* low-density amorphous InGaZnO4 (5.24 g/cm³), H atom (neighbours Zn at 1.62 Å (which has 3 O), Zn at 1.76 Å (4 O); nearest O at 2.54 and 2.58 Å) at an O vacancy holding two H (charge 0; as two H on metals; the missing O was bonded to 2 In and 2 Zn; nearest metals In at 1.9 Å, In at 2.2 Å, Zn at 2.3 Å, Zn at 2.3 Å and Ga at 3.4 Å): LAK on r²SCAN geometries (remark: such values missed their lab check, which had only other elements; a learned potential made the glass) nuclear quadrupole coupling constant C_Q of ²H 0.052 MHz, quadrupole asymmetry parameter η 0.61